Task: estimate the HSE12s result for a 2D sheet of I2S2Ti (C2/m, #12) (3 monolayers).
Answer: calculated E_g 1.70 eV

Q: What does PBEsol give for AgClCoCs2I5 (Cm, #8)?
A: The E_form is -0.92 eV/atom.

Q: What does LDA+U give for CoIrAl2O8 (Immm)?
A: The net magnetic moment μ is 0.07 μ_B/atom.

Q: What does r²SCAN give for Ta substituting for In in rock-salt InAs (Fm-3m) (1 in 16) (remark: doubtful)?
A: The ΔE_sub is -0.15 eV.

Q: What does MACE-MPA-0 (machine-learned potential) give for CaOS (Imm2, #44) (remark: doubtful: it relaxed to a cell whose proportions differ from the given one's by over 8%)?
A: The formation energy referenced to the Immm phases of CaO2 and CaS2 is -143.6 meV/atom.

Q: What does MACE-MPA-0 (machine-learned potential) give for a neutral Al vacancy (site 1 of 3) in In2Ga3Al3Sb8 (P1) (32-atom cell, from the pure elements)?
A: The formation energy is 1.45 eV.

Task: estimate the HSE06 result for the neutral V_F defect (next to 1 Cr) in weberite CrF7Na2Ni (44-atom supercell) (remark: not the ground state).
Answer: calculated largest E_g near the Fermi energy 3.132 eV, calculated energy gap between occupied and unoccupied states 3.132 eV, net spin magnetisation per cell 21 Bohr magnetons and maximum local spin moment 3.200 Bohr magnetons

Task: estimate the MS0 result for the neutral V_Sb defect (site 3 of 3) in AlIn5Sb6 (P-4m2, #115) (24-atom simulation cell, with respect to the elemental phases) (remark: doubtful: it includes the strain energy of another functional's geometry).
Answer: formation energy 2.54 eV